Q: What does r2SCAN give for the (210) GaFe₈ surface [I4/mmm, no. 139]?
A: The E_surf is 2.3 J m-2.

Q: What does r²SCAN, against HSE06's band edges give for interstitial Cl in YTiNbO6 [P21/c]?
A: The donor level below the CBM is 2.55 eV, the acceptor energy level EA measured from the top of the valence band is 2.40 eV and the ionisation energy of the defect's deepest level with respect to the closer band edge is 2.40 eV.

Task: estimate the r2SCAN result for the (221) surface of TaW2Mo [C2/m].
Answer: work function 4.7 eV

Q: What does r2SCAN give for the (112) FeLuB₂ surface [Pnma, no. 62]?
A: The work function is 3.9 eV.

Q: What does r2SCAN give for the (001) surface of CaPaSb2 [I41/amd]?
A: The E_surf is 0.6 J m-2.

In experiments on SeO3 (P-421c), the formation enthalpy is -39.9 kcal/mol (298 K).
Task: estimate the r²SCAN+rVV10 result for SeO₃ [R-3, no. 148].
Answer: enthalpy of formation -0.4 eV per atom

Task: estimate the r²SCAN+rVV10 result for the (11-2) SnPbK₂Br₂Cl₄ surface [P1, no. 1].
Answer: E_surf 0.2 J m-2

Q: What does DD-RSH-CAM give for cubic Dy₂O₃ (remark: 4f levels left out)?
A: The computed minimum direct energy gap less the fundamental gap with the dielectric-dependent range-separated hybrid DD-RSH-CAM is 0.03 eV.

Q: What does r²SCAN+rVV10 give for Y6Mg3O2N2Se6F2 [P-1]?
A: The enthalpy of formation is -2.6 eV per atom.

Q: What does PBEsol give for Mo₃NbAl₈N₁₆H₈ [P6₃/mmc, no. 194]?
A: The mean atomic volume is 9 Å³/atom.

Task: estimate the r2SCAN result for Ti4CuO2 [Cmcm].
Answer: mean atomic volume 12 Å³/atom

Task: estimate the HSE06 result for Zn₂MgO₃ [P6₃mc, no. 186].
Answer: enthalpy of formation -1.9 eV per atom

Task: estimate the r2SCAN result for the (111) AlRuFe₂Sc₂ surface [Cmcm, no. 63].
Answer: E_surf 2.0 J m-2

Q: What does r²SCAN+rVV10 give for Cr₂KTe₄ [Pmmn, no. 59]?
A: The compression modulus is 27 GPa.

Q: What does PBEsol give for Os₃Zr₃SiP₂ [P-62m, no. 189]?
A: The magnetic moment is 0.0 μB/atom.

Task: estimate the r2SCAN result for TlIO₃ [R3m, no. 160].
Answer: compression modulus 27 GPa